First-principles data

## Am2CoAl4Ge2 (#139)
DFT-r2SCAN results
net moment: 0.0 μB per atom

## MgB4 (#62)
DFT-r2SCAN results
net moment: 0.0 μB per atom

## Ge3SbTe6 (#11)
r²SCAN+rVV10 results
net moment: 0.0 μB per atom

## MoNiP8 (P-31c)
DFT-r2SCAN results
net moment: 0.0 μB per atom

## Hf2Zr6Pd3Ag (P4/mmm)
DFT-r2SCAN results
net moment: 0.0 μB per atom

## Ge(CH5PO3N2)3(HPO3)(NH2)2 (#1)
HSE06+D3 results
net moment: 0.0 μB per atom

## Gd2Ni2Zn (#127)
DFT-r2SCAN results
net moment: 0.0 μB per atom

## ScGa2 (#74)
r²SCAN+rVV10 results
net moment: 0.0 μB per atom